{"compound": "MgAl₂GeAs₄", "space_group": "No. 121", "method": "HSE06 with spin-orbit coupling", "excess of the least direct gap over the band gap by HSE06 with spin-orbit coupling [eV]": 0.26, "narrowing of HSE06's band gap by spin-orbit coupling [eV]": 0.09}
{"compound": "B5C6N5", "space_group": "Cm", "method": "HSE06 with spin-orbit coupling", "excess of the least direct gap over the band gap by HSE06 with spin-orbit coupling [eV]": 0.01, "narrowing of HSE06's band gap by spin-orbit coupling [eV]": 0.00}
{"compound": "tetragonal copper cadmium germanium selenide", "method": "HSE06 with spin-orbit coupling", "excess of the least direct gap over the band gap by HSE06 with spin-orbit coupling [eV]": 0.00, "narrowing of HSE06's band gap by spin-orbit coupling [eV]": 0.07}
{"compound": "Cu2GaAlTe4", "space_group": "I-4", "method": "HSE06 with spin-orbit coupling", "excess of the least direct gap over the band gap by HSE06 with spin-orbit coupling [eV]": 0.11, "narrowing of HSE06's band gap by spin-orbit coupling [eV]": 0.23}
{"compound": "Ga₄Al₅Sb₉", "space_group": "No. 156", "method": "HSE06 with spin-orbit coupling", "excess of the least direct gap over the band gap by HSE06 with spin-orbit coupling [eV]": 0.00, "narrowing of HSE06's band gap by spin-orbit coupling [eV]": 0.24}
{"compound": "CaPb₂S₃", "space_group": "No. 12", "method": "HSE06 with spin-orbit coupling", "excess of the least direct gap over the band gap by HSE06 with spin-orbit coupling [eV]": 0.00, "narrowing of HSE06's band gap by spin-orbit coupling [eV]": 0.47}
{"compound": "silicon monotelluride", "space_group": "No. 14", "method": "HSE06 with spin-orbit coupling", "excess of the least direct gap over the band gap by HSE06 with spin-orbit coupling [eV]": 0.11, "narrowing of HSE06's band gap by spin-orbit coupling [eV]": 0.07}
{"compound": "ZnBe₃Te₄", "space_group": "No. 31", "method": "HSE06 with spin-orbit coupling", "excess of the least direct gap over the band gap by HSE06 with spin-orbit coupling [eV]": 0.19, "narrowing of HSE06's band gap by spin-orbit coupling [eV]": 0.31}
{"compound": "PbO2", "space_group": "P-3m1", "method": "HSE06 with spin-orbit coupling", "excess of the least direct gap over the band gap by HSE06 with spin-orbit coupling [eV]": 0.22, "narrowing of HSE06's band gap by spin-orbit coupling [eV]": -0.01}
{"compound": "CuHgBeAlTe₄", "space_group": "No. 7", "method": "HSE06 with spin-orbit coupling", "excess of the least direct gap over the band gap by HSE06 with spin-orbit coupling [eV]": 0.07, "narrowing of HSE06's band gap by spin-orbit coupling [eV]": 0.26}
{"compound": "LiMoO₂", "space_group": "No. 2", "method": "HSE06 with spin-orbit coupling", "excess of the least direct gap over the band gap by HSE06 with spin-orbit coupling [eV]": 0.12, "narrowing of HSE06's band gap by spin-orbit coupling [eV]": 0.02}
{"compound": "Lu2Bi2Hf3O12", "space_group": "P-1", "method": "HSE06 with spin-orbit coupling", "excess of the least direct gap over the band gap by HSE06 with spin-orbit coupling [eV]": 0.17, "narrowing of HSE06's band gap by spin-orbit coupling [eV]": 0.51}
{"compound": "Na2Pb2TeSe2", "space_group": "R-3m", "method": "HSE06 with spin-orbit coupling", "excess of the least direct gap over the band gap by HSE06 with spin-orbit coupling [eV]": 0.00, "narrowing of HSE06's band gap by spin-orbit coupling [eV]": 0.65}
{"compound": "Au₃TaTe₄", "space_group": "No. 215", "method": "HSE06 with spin-orbit coupling", "excess of the least direct gap over the band gap by HSE06 with spin-orbit coupling [eV]": 0.25, "narrowing of HSE06's band gap by spin-orbit coupling [eV]": 0.10}
{"compound": "TaOI2", "space_group": "C2/m", "method": "HSE06 with spin-orbit coupling", "excess of the least direct gap over the band gap by HSE06 with spin-orbit coupling [eV]": 0.15, "narrowing of HSE06's band gap by spin-orbit coupling [eV]": 0.06}
{"compound": "Bi₂Sb₂TeSe₅", "space_group": "No. 10", "method": "HSE06 with spin-orbit coupling", "excess of the least direct gap over the band gap by HSE06 with spin-orbit coupling [eV]": 0.00, "narrowing of HSE06's band gap by spin-orbit coupling [eV]": 0.58}